Relaxed structures from a DFT study of these cases:
- an O vacancy with added H near the interface of Al2O3 on In-terminated InAs(001)
- an O vacancy near the interface of Al2O3 on In-terminated InAs(001)

They can include metastable forms and reference structures, such as a clean host or a free molecule. Learned potentials proposed many of the starting structures, and made any amorphous part.

A periodic cell (Al62As40H3In48O103, net moment 1 μB), relaxed in r2SCAN:
256
Lattice="12.2171 0 0 0 12.2171 0 -0.1269 -0.2775 28.9809" pbc="T T T"
In 3.285 5.395 0.038
In 2.667 0.138 0.344
In 8.95 6.118 0.53
In 6.307 8.721 0.496
In 11.916 9.026 0.536
In 6.156 2.896 0.577
In 9.182 11.84 0.599
As 1.365 4.146 1.433
As 4.44 7.286 1.623
As 1.45 10.541 1.795
As 10.719 1.299 1.885
As 4.394 1.434 1.862
As 7.557 4.515 2.05
As 7.401 10.561 1.984
As 10.615 7.373 2.078
In 0.053 5.746 3.236
In 2.99 8.906 3.204
In 2.836 2.954 3.323
In 9.145 2.886 3.353
In 5.912 5.976 3.434
In 9.027 8.99 3.412
In 0.002 12.024 3.441
In 5.878 12.09 3.441
As 7.546 1.36 4.847
As 1.481 7.382 4.78
As 1.47 1.366 4.939
As 4.409 4.39 4.89
As 10.693 4.361 4.88
As 7.493 7.469 4.926
As 4.423 10.427 4.865
As 10.609 10.501 4.887
In 9.08 5.893 6.347
In 12.129 8.895 6.338
In 5.995 2.862 6.379
In 2.945 5.928 6.432
In 2.955 11.984 6.421
In 9.052 12.021 6.388
In 12.116 2.828 6.467
In 5.98 8.972 6.45
As 4.501 1.303 7.919
As 10.557 1.31 7.948
As 1.437 4.372 7.948
As 7.533 4.386 7.891
As 10.597 7.394 7.904
As 1.398 10.449 7.898
As 7.535 10.498 7.93
As 4.486 7.41 7.967
In 2.954 2.818 9.449
In 9.039 2.869 9.446
In 9.035 8.909 9.422
In 2.953 8.968 9.436
In 12.091 11.978 9.438
In 6.009 5.854 9.482
In 12.102 5.862 9.463
In 6.028 12.019 9.475
As 1.454 7.391 10.928
As 10.572 10.432 10.942
As 1.395 1.305 10.971
As 7.527 1.36 11.004
As 4.495 4.279 11.012
As 10.6 4.319 11.006
As 7.518 7.4 10.988
As 4.469 10.498 10.956
In 12.135 8.898 12.426
In 9.063 11.997 12.441
In 2.936 5.828 12.47
In 9.074 5.867 12.501
In 5.922 8.909 12.499
In 2.957 12.039 12.484
In 5.928 2.724 12.638
In 12.123 2.8 12.578
As 1.417 10.466 13.934
As 7.397 10.593 13.932
As 7.549 4.298 14.026
As 4.312 7.423 14.021
As 10.656 7.403 13.971
As 10.687 1.113 14.121
As 1.414 4.383 14.1
As 4.378 1.206 14.213
H 7.806 7.504 14.239
In 6.552 6.515 15.03
In 9.296 9.333 15.143
In 8.785 2.406 15.289
In 3.311 3.25 15.553
In 0.076 6.082 15.566
In 2.715 8.977 15.614
In 12.132 11.692 15.668
In 5.807 11.77 15.74
O 7.199 1.225 15.972
O 4.573 9.922 16.202
O 11.082 9.954 16.254
O 1.413 7.404 16.514
O 6.715 7.872 16.669
H 4.304 4.561 16.944
O 11.227 5.444 17.143
Al 5.228 8.66 17.236
O 8.38 10.004 17.23
O 1.19 0.077 17.268
O 8.931 2.639 17.344
O 2.375 2.626 17.375
O 9.647 7.866 17.527
Al 7.253 1.369 17.727
O 8.241 5.358 17.733
O 4.258 7.282 17.666
O 1.934 9.668 17.69
O 11.456 1.84 17.769
Al 9.821 6.1 17.828
Al 7.948 8.368 17.78
Al 10.788 9.262 17.83
O 6.018 0.078 17.929
Al 0.915 1.702 17.924
Al 1.359 8.089 18.124
Al 4.114 5.659 18.182
O 8.633 0.541 18.528
Al 8.258 3.803 18.456
Al 1.926 11.218 18.468
O 6.715 2.874 18.64
O 5.753 9.629 18.61
Al 8.73 11.052 18.577
Al 9.991 1.793 18.693
O 10.483 10.724 18.812
O 11.967 8.438 18.885
Al 2.901 3.081 19.006
Al 5.119 11.252 18.993
O 3.473 11.649 19.005
O 2.763 4.856 19.088
O 5.452 5.226 19.37
O 2.252 7.39 19.448
O 7.486 7.757 19.355
O 1.548 2.126 19.625
O 9.922 6.016 19.592
O 9.222 3.115 19.799
O 8.093 10.188 19.936
O 0.818 11.58 19.931
Al 5.793 3.526 19.991
Al 6.349 6.598 20.001
O 4.244 2.644 20.081
Al 11.233 11.564 20.179
O 10.638 0.986 20.293
Al 6.544 9.235 20.268
Al 1.908 5.77 20.447
O 0.161 6.17 20.392
O 11.519 3.42 20.518
Al 11.047 5.051 20.525
O 5.234 7.884 20.468
Al 3.497 7.97 20.545
Al 11.656 7.85 20.568
O 5.577 10.838 20.769
Al 9.073 6.637 21.044
Al 0.815 2.834 21.059
O 9.914 8.178 21.082
O 3.006 9.505 21.234
Al 10.093 2.431 21.35
O 7.431 6.094 21.292
Al 1.561 0.005 21.458
O 6.615 3.657 21.507
O 3.114 6.546 21.531
Al 8.947 9.773 21.463
O 10.623 10.588 21.542
O 1.704 4.265 21.555
O 3.312 0.162 21.683
O 5.926 1.206 21.749
Al 4.229 1.732 21.708
O 0.353 8.33 21.943
Al 4.118 10.735 21.929
O 10.066 5.425 21.972
O 7.381 8.82 21.963
O 0.823 1.452 22.137
O 8.778 1.677 22.276
O 8.269 11.211 22.336
Al 6.624 11.886 22.315
Al 1.697 9.403 22.513
O 0.866 10.994 22.497
Al 7.144 2.376 22.706
Al 6.998 5.129 22.736
O 3.641 2.835 22.909
O 11.004 3.038 22.982
O 5.235 5.186 23.045
Al 4.025 6.471 23.012
Al 11.445 10.807 23.119
O 5.387 11.013 23.188
Al 1.622 4.549 23.347
O 4.874 7.934 23.275
Al 9.004 0.238 23.437
O 0.266 5.638 23.409
Al 6.591 8.147 23.418
O 10.868 0.264 23.519
O 8.086 3.948 23.491
Al 10.761 4.972 23.602
O 3.037 10.421 23.597
Al 12.089 1.731 23.684
O 7.231 0.652 23.83
Al 0.114 7.484 23.801
O 1.864 8.242 23.803
Al 4.655 3.763 23.962
O 7.308 6.571 23.952
O 2.885 5.587 24.09
O 6.052 2.734 24.216
O 11.557 9.396 24.168
O 1.079 3.179 24.313
O 10.591 6.751 24.259
Al 4.266 11.329 24.463
O 8.973 11.331 24.928
O 6.634 9.074 24.977
O 4.423 0.691 25.104
Al 2.69 9.186 25.077
O 0.65 0.928 25.249
Al 8.36 3.634 25.179
Al 6.429 1.3 25.336
O 10.05 4.242 25.271
Al 7.515 10.491 25.528
O 4.463 4.501 25.618
O 0.47 7.581 25.686
Al 3.448 5.98 25.789
Al 7.312 6.387 25.762
O 3.547 7.777 25.825
O 4.251 10.144 25.769
O 8.14 2.033 25.919
Al 1.316 2.488 25.914
Al 12.026 9.292 25.904
Al 10.446 6.925 25.983
O 1.477 10.185 26.001
Al 5.209 8.45 26.145
O 7.247 4.618 26.174
O 6.442 11.74 26.198
O 8.745 7.118 26.434
O 11.422 10.932 26.408
Al 0.711 11.801 26.418
O 5.797 6.842 26.461
Al 9.74 11.179 26.535
Al 4.073 1.378 26.691
O 5.633 2.208 26.799
O 2.751 2.394 26.81
Al 5.657 4.007 26.794
Al 10.872 4.079 26.854
O 10.728 8.456 26.877
O 8.441 9.997 26.935
O 0.135 3.143 27.009
O 11.427 5.747 26.993
O 2.302 5.659 27.094
Al 5.129 10.967 27.122
Al 0.782 6.632 27.163
Al 8.719 1.769 27.606
O 9.567 0.232 27.678
Al 9.11 8.584 27.744
O 5.542 9.38 27.706
O 4.037 -0.068 27.766
O 10.01 2.934 27.895
O 0.963 0.366 28.002
H 9.2 5.114 28.011
O 5.037 4.245 28.429
O 0.931 7.609 28.546
In 11.915 2.044 28.804
O 7.573 1.472 28.866
O 8.011 7.711 28.877
O 10.005 9.734 28.961

A periodic cell (Al62As40H3In48O103, charge +3), relaxed in r2SCAN:
256
Lattice="12.2171 0 0 0 12.2171 0 -0.1269 -0.2775 28.9809" pbc="T T T"
In 3.255 5.422 0.032
O 8.166 8.038 0.002
O 10.127 10.068 0.047
In 2.68 0.198 0.349
In 8.966 6.126 0.523
In 6.292 8.714 0.509
In 11.928 9.06 0.522
In 6.153 2.962 0.603
In 9.167 11.885 0.626
As 1.395 4.125 1.457
As 4.46 7.258 1.648
As 1.497 10.547 1.771
As 10.739 1.293 1.922
As 4.441 1.433 1.878
As 7.42 10.548 2.005
As 7.604 4.52 2.077
As 10.671 7.355 2.05
In 0.102 5.737 3.223
In 3.028 8.904 3.181
In 2.884 2.934 3.336
In 9.176 2.88 3.37
In 9.082 8.966 3.371
In 0.05 11.991 3.434
In 5.918 12.081 3.448
In 5.953 5.954 3.454
As 1.56 7.348 4.772
As 1.54 1.31 4.946
As 7.617 1.313 4.863
As 4.492 4.33 4.918
As 10.764 4.331 4.878
As 7.589 7.424 4.921
As 4.487 10.384 4.862
As 10.687 10.434 4.886
In 9.165 5.84 6.344
In 0.006 8.836 6.326
In 6.079 2.795 6.394
In 12.18 2.776 6.434
In 3.032 5.896 6.406
In 6.08 8.937 6.405
In 3.033 11.925 6.411
In 9.132 11.957 6.361
As 4.62 1.186 7.941
As 10.651 1.227 7.929
As 1.542 4.298 7.903
As 7.657 4.288 7.912
As 4.635 7.34 7.937
As 10.73 7.301 7.911
As 1.518 10.362 7.919
As 7.639 10.423 7.93
In 3.056 2.74 9.365
In 0.014 5.744 9.444
In 9.175 8.838 9.364
In 3.127 8.882 9.397
In -0.025 11.902 9.394
In 9.124 2.723 9.452
In 6.136 5.777 9.45
In 6.158 11.912 9.502
As 1.493 1.263 10.921
As 1.672 7.248 10.876
As 10.672 10.37 10.915
As 10.758 4.138 10.984
As 4.612 4.164 10.955
As 7.739 7.258 10.953
As 4.643 10.337 11.033
As 7.667 1.203 11.089
In 0.119 8.831 12.205
In 3.063 11.991 12.345
In 3.105 5.682 12.443
In 9.267 5.688 12.445
In 6.235 8.74 12.482
In -0.044 2.599 12.614
In 6.042 2.668 12.579
In 9.247 11.872 12.55
As 11.026 7.209 13.739
As 1.491 10.439 13.805
As 7.745 4.117 13.985
As 4.822 6.963 14.007
As 7.645 10.355 14.04
As 1.536 4.236 14.113
As 4.541 1.034 14.169
As 10.901 0.89 14.269
In 3.426 9.037 14.601
H 8.369 7.176 14.988
In 9.5 8.833 15.021
In 8.987 2.257 15.347
In 2.892 2.509 15.483
In 0.086 5.86 15.582
In 7.114 6.03 15.634
In 6.043 11.672 15.736
In 0.159 11.341 15.892
O 7.289 1.163 15.993
O 4.659 9.897 16.067
O 11.041 9.754 16.235
H 4.325 6.698 16.351
O 6.633 7.777 16.786
O 10.957 5.24 16.902
O 1.312 6.956 17.028
O 1.325 0.361 17.242
O 4.109 7.104 17.223
Al 5.184 8.658 17.168
O 8.882 2.701 17.362
O 9.507 7.793 17.403
O 8.53 9.97 17.445
O 2.341 2.858 17.467
O 8.073 5.334 17.521
O 1.34 9.986 17.454
Al 9.705 6.056 17.681
Al 7.2 1.369 17.752
O 11.387 1.874 17.773
Al 10.438 9.37 17.831
O 6.028 0 17.918
Al 7.855 8.393 17.864
Al 0.833 1.877 18.043
Al 1.024 8.414 18.048
Al 2.654 6.437 18.051
Al 1.835 11.354 18.428
Al 8.11 3.822 18.455
O 5.78 9.557 18.541
O 8.567 0.626 18.611
O 6.616 2.832 18.644
Al 9.936 1.881 18.71
Al 8.679 11.153 18.712
O 10.447 10.878 18.825
O 11.707 8.539 18.903
O 3.447 11.374 18.895
Al 5.112 11.177 18.983
O 2.395 7.838 19.12
Al 2.794 3.275 19.153
O 2.464 5.063 19.158
O 5.524 5.153 19.392
O 9.745 5.979 19.431
O 7.504 7.7 19.457
O 1.433 2.298 19.715
O 9.067 3.147 19.82
O 0.79 11.687 19.913
Al 5.764 3.564 20.047
Al 6.225 6.546 20.035
O 7.992 10.237 20.001
O 4.159 2.742 20.145
Al 11.207 11.649 20.209
O 10.596 1.072 20.313
O 11.452 3.581 20.251
O 0.088 6.318 20.312
O 5.13 7.893 20.341
Al 6.495 9.208 20.33
Al 10.946 5.176 20.432
Al 11.526 7.976 20.609
Al 3.418 8.064 20.557
Al 1.668 5.649 20.71
Al 8.89 6.757 20.837
O 5.496 10.761 20.754
O 9.791 8.265 21.003
Al 0.476 2.841 21.241
Al 9.991 2.488 21.307
O 2.891 9.546 21.274
O 7.325 6.183 21.361
Al 1.574 -0.01 21.464
O 2.901 6.647 21.468
Al 8.887 9.832 21.505
O 10.585 10.631 21.547
O 3.327 0.121 21.603
O 5.901 1.153 21.645
O 6.651 3.66 21.576
Al 4.184 1.706 21.684
O 1.518 4.244 21.741
O 10.02 5.675 21.839
O 0.262 8.375 21.975
O 7.29 8.895 22.016
Al 4.065 10.7 21.975
O 0.962 1.416 22.197
O 8.26 11.303 22.343
Al 6.578 11.847 22.314
O 8.759 1.832 22.424
O 0.81 11.01 22.492
Al 7.027 2.265 22.614
O 11.242 2.856 22.58
Al 1.617 9.429 22.566
Al 6.969 5.226 22.799
O 5.134 5.252 22.948
O 3.804 2.737 22.991
Al 3.882 6.505 22.963
O 4.734 8.002 23.084
Al 11.396 10.844 23.141
O 5.351 10.996 23.195
Al 6.433 8.217 23.449
Al 8.96 0.307 23.501
O 8.45 4.524 23.531
Al 1.321 4.649 23.502
O -0.016 5.739 23.458
O 10.829 0.285 23.566
Al 10.262 5.303 23.62
O 3.002 10.473 23.634
Al -0.079 1.666 23.673
O 7.118 0.688 23.794
Al -0.035 7.575 23.838
Al 4.735 3.819 23.934
O 1.776 8.29 23.862
O 2.725 5.637 24.063
O 7.075 6.671 24.061
O 6.349 3.007 24.166
O 11.507 9.442 24.2
O 10.356 6.965 24.319
O 0.929 3.195 24.371
Al 4.26 11.377 24.495
O 6.511 9.134 25.02
O 8.892 11.388 24.957
O 4.489 0.77 25.058
Al 8.307 3.714 25.114
Al 2.672 9.234 25.102
O 0.688 0.907 25.254
O 10.071 4.216 25.268
Al 6.465 1.354 25.358
O 4.497 4.632 25.551
Al 7.463 10.508 25.587
Al 3.346 6.002 25.741
O 0.328 7.575 25.699
O 3.582 7.791 25.765
O 4.189 10.219 25.828
O 8.163 2.075 25.871
Al 1.274 2.488 25.946
Al 7.278 6.482 25.858
Al 11.984 9.332 25.95
Al 10.421 7.004 26.07
O 1.436 10.176 26.051
O 7.242 4.695 26.182
O 6.426 11.797 26.228
Al 5.181 8.495 26.273
O 11.385 10.984 26.411
O 8.723 7.196 26.523
Al 0.699 11.811 26.454
Al 4.078 1.477 26.636
Al 9.702 11.233 26.553
O 5.631 2.327 26.696
O 2.768 2.508 26.732
O 5.842 6.949 26.705
Al 5.646 4.122 26.795
Al 10.863 4.082 26.845
O 11.365 5.766 27.044
O 10.723 8.519 26.982
O 8.424 10.031 26.968
O 0.125 3.152 27.062
O 2.248 5.68 27.069
Al 0.725 6.638 27.181
Al 5.097 11.058 27.163
Al 8.703 1.827 27.591
O 4.019 0.063 27.743
O 9.54 0.282 27.699
Al 9.095 8.643 27.828
O 5.49 9.484 27.785
O 9.996 2.972 27.924
O 0.969 0.413 28.012
H 9.063 5.108 27.99
O 5.001 4.268 28.425
O 0.946 7.636 28.536
O 7.51 1.53 28.803
In 11.875 2.064 28.836

A periodic cell (Al62As40H3In48O103, charge +3), relaxed in r2SCAN:
256
Lattice="12.2171 0 0 0 12.2171 0 -0.1269 -0.2775 28.9809" pbc="T T T"
In 3.248 5.435 0.022
O 8.171 8.019 -0.001
O 10.143 10.061 0.017
In 2.66 0.189 0.344
In 8.969 6.107 0.522
In 6.298 8.704 0.5
In 11.933 9.058 0.531
In 6.144 2.968 0.598
In 9.181 11.866 0.641
As 1.397 4.126 1.446
As 4.464 7.257 1.647
As 1.5 10.541 1.78
As 10.752 1.297 1.909
As 4.441 1.421 1.863
As 10.674 7.346 2.045
As 7.426 10.534 2.005
As 7.602 4.513 2.081
In 0.11 5.737 3.223
In 3.043 8.903 3.19
In 2.893 2.931 3.322
In 9.185 2.876 3.366
In 9.09 8.956 3.375
In 0.055 11.999 3.435
In 5.928 12.081 3.441
In 5.957 5.954 3.456
As 1.571 7.344 4.774
As 1.554 1.313 4.941
As 7.628 1.309 4.861
As 4.496 4.325 4.91
As 10.774 4.33 4.875
As 7.599 7.418 4.924
As 4.505 10.387 4.864
As 10.698 10.432 4.88
In 0.018 8.839 6.325
In -0.016 2.784 6.431
In 6.091 2.8 6.389
In 9.18 5.841 6.35
In 3.041 5.884 6.409
In 6.099 8.94 6.408
In 3.048 11.929 6.409
In 9.148 11.953 6.36
As 4.633 1.196 7.938
As 10.677 1.228 7.919
As 1.556 4.295 7.922
As 7.671 4.288 7.912
As 4.652 7.331 7.925
As 10.749 7.304 7.914
As 1.529 10.368 7.913
As 7.666 10.417 7.933
In 3.073 2.735 9.385
In 9.151 2.722 9.439
In 9.205 8.839 9.384
In 3.139 8.874 9.374
In 0 11.917 9.399
In 0.029 5.752 9.458
In 6.163 5.789 9.455
In 6.182 11.922 9.486
As 1.688 7.263 10.882
As 10.704 10.39 10.925
As 1.524 1.25 10.958
As 10.76 4.146 10.989
As 4.636 4.172 10.959
As 7.761 7.266 10.965
As 4.67 10.329 10.982
As 7.714 1.189 11.072
In 0.171 8.879 12.222
In 3.097 11.923 12.342
In 3.164 5.733 12.443
In 6.134 2.701 12.542
In 9.253 5.671 12.473
In 6.215 8.746 12.47
In 12.156 2.59 12.612
In 9.279 11.874 12.58
As 11.017 7.252 13.688
As 1.55 10.418 13.876
As 7.743 4.136 14.049
As 4.859 7.008 14.001
As 7.664 10.347 14.028
As 4.691 0.957 14.093
As 1.495 4.302 14.109
As 10.908 0.915 14.314
In 3.423 8.975 14.795
H 8.392 7.099 15.009
In 2.933 2.452 15.122
In 9.445 8.773 15.065
In 9.004 2.299 15.422
In 0.046 5.999 15.574
In 6.982 6.08 15.659
In 6.14 11.629 15.799
In 0.16 11.34 15.923
O 7.325 1.192 16.106
O 4.707 9.953 16.137
O 11.013 9.76 16.227
O 6.675 7.865 16.733
O 10.88 5.36 16.846
O 1.292 6.98 17.031
H 1.805 3.826 17.13
Al 5.161 8.606 17.187
O 1.498 0.355 17.253
O 4.098 7.261 17.322
O 9.061 2.797 17.43
O 2.217 3 17.429
O 9.411 7.888 17.428
O 8.508 10.101 17.444
O 8.003 5.34 17.497
O 1.275 9.974 17.46
Al 9.6 6.141 17.629
O 11.415 1.62 17.797
Al 10.39 9.423 17.826
Al 7.166 1.373 17.852
Al 7.746 8.562 17.916
O 6.003 0.026 17.987
Al 2.728 6.552 18.019
Al 0.838 1.74 18.116
Al 0.948 8.4 18.075
Al 1.883 11.29 18.428
Al 8.204 3.878 18.497
O 5.935 9.539 18.525
O 8.558 0.696 18.712
O 6.708 2.882 18.703
Al 9.996 1.897 18.75
O 10.447 10.927 18.829
Al 8.687 11.214 18.762
O 11.628 8.563 18.912
O 3.477 11.148 18.922
Al 5.152 11.105 18.991
O 2.445 5.101 19.099
O 2.236 7.818 19.211
Al 2.792 3.351 19.263
O 5.464 5.161 19.436
O 9.661 5.918 19.374
O 7.49 7.697 19.473
O 1.558 2.181 19.707
O 9.182 3.192 19.905
O 11.722 3.668 19.933
O 0.807 11.695 19.887
Al 6.184 6.565 20.026
O 8.025 10.219 20.017
O 4.191 2.742 20.135
Al 5.788 3.591 20.069
Al 11.229 11.642 20.216
Al 10.913 5.105 20.326
O 0.007 6.336 20.301
O 10.628 1.081 20.365
O 5.102 7.927 20.351
Al 6.512 9.187 20.368
Al 3.377 8.067 20.544
Al 1.609 5.703 20.644
Al 11.494 7.975 20.616
Al 8.866 6.716 20.808
O 5.518 10.743 20.767
O 9.766 8.221 21.04
Al 0.458 2.856 21.147
O 2.876 9.544 21.291
Al 1.575 0.011 21.443
Al 9.89 2.39 21.378
O 7.293 6.173 21.353
O 2.881 6.635 21.454
Al 8.894 9.805 21.531
O 10.583 10.619 21.541
O 3.326 0.117 21.58
O 6.659 3.635 21.6
O 5.896 1.126 21.659
Al 4.187 1.695 21.676
O 1.535 4.249 21.664
O 10.002 5.588 21.771
O 0.246 8.383 21.974
O 7.283 8.891 22.045
Al 4.055 10.69 21.965
O 0.932 1.439 22.149
Al 6.569 11.81 22.325
O 11.227 2.911 22.435
O 8.26 11.285 22.366
O 8.708 1.801 22.507
O 0.796 11.035 22.469
Al 1.599 9.443 22.569
Al 6.976 2.237 22.655
Al 6.955 5.22 22.797
O 5.122 5.232 22.939
Al 3.869 6.488 22.938
O 3.788 2.727 22.976
O 4.72 7.981 23.104
Al 11.387 10.865 23.133
O 5.329 10.969 23.196
Al 1.317 4.645 23.432
O -0.02 5.737 23.406
O 10.803 0.315 23.543
O 8.432 4.514 23.529
Al 6.416 8.205 23.465
Al 8.923 0.273 23.559
Al -0.094 1.689 23.619
Al 10.254 5.29 23.563
O 2.973 10.482 23.635
O 7.079 0.64 23.825
Al -0.042 7.571 23.801
Al 4.709 3.811 23.934
O 1.765 8.288 23.854
O 2.713 5.613 24.043
O 7.059 6.657 24.066
O 6.31 2.978 24.184
O 11.498 9.46 24.182
O 0.878 3.197 24.308
O 10.342 6.951 24.27
Al 4.241 11.366 24.494
O 6.497 9.125 25.033
O 8.887 11.36 24.99
O 4.481 0.756 25.058
Al 8.31 3.703 25.113
Al 2.663 9.225 25.095
O 0.675 0.909 25.211
O 10.082 4.182 25.228
Al 6.44 1.336 25.378
O 4.489 4.634 25.547
Al 7.442 10.496 25.614
Al 3.322 5.991 25.724
O 0.296 7.566 25.668
O 3.566 7.778 25.767
O 4.174 10.207 25.825
O 8.152 2.059 25.863
Al 1.254 2.493 25.891
Al 7.268 6.466 25.859
Al 11.974 9.337 25.928
Al 10.417 7.007 26.024
O 1.425 10.174 26.036
O 7.235 4.678 26.18
Al 5.165 8.481 26.279
O 6.409 11.787 26.255
O 11.379 10.993 26.397
Al 0.692 11.819 26.426
O 8.722 7.174 26.508
Al 4.053 1.472 26.626
Al 9.696 11.19 26.593
O 5.609 2.316 26.709
O 2.757 2.521 26.656
O 5.842 6.944 26.718
Al 5.634 4.113 26.791
Al 10.861 4.075 26.812
O 10.696 8.531 26.93
O 0.13 3.157 27.028
O 11.345 5.763 27.013
O 8.391 10.011 26.997
O 2.226 5.675 27.055
Al 0.704 6.635 27.155
Al 5.068 11.048 27.167
Al 8.7 1.814 27.585
O 3.985 0.058 27.731
O 9.52 0.261 27.711
Al 9.092 8.616 27.816
O 5.457 9.474 27.793
O 10.004 2.955 27.891
O 0.968 0.421 27.985
H 9.064 5.085 27.991
O 4.989 4.271 28.42
O 0.925 7.652 28.495
O 7.508 1.552 28.802
In 11.883 2.07 28.81
